Within PBEsol, the band of the Si-O stretch of O bonded to La and Si (the lower in wavenumber of 2 such; one mode per cell) at the reacting site after the step La-O-H* + Hf(NMe2)4 → La-O-Hf(NMe2)3* + HNMe2 (earlier: LaCp3 binds at O-H and loses Cp as CpH, then H2O replaces the grafted group's Cp with OH, releasing CpH (twice)) on low-cristobalite SiO<sub>2</sub>(101) (single-silanol coverage: 4.9 nm⁻²) (1.6 nm² cell) (remark: not checked against measurements; another conformer than in r2SCAN+rVV10; other bonds also changed, which the equation doesn't show; the product may have lower forms; rough, from few k-points) is found to have an infrared intensity (per cell, summed over both in-plane directions) of 340 km/mol.